Computed values

Within r2SCAN+rVV10, Pm-3n Nb3Sn(100) on Cmce Bi2TeO6(010) is found to have a shortest distance across the interface of 1.93 Å and a dipole potential step across the interface of -1.72 eV.